HfGe<sub>3</sub>O<sub>8</sub> (space group Immm); DFT (PBEsol); average bond length from Hf to its 6 closest atoms 2.037 Å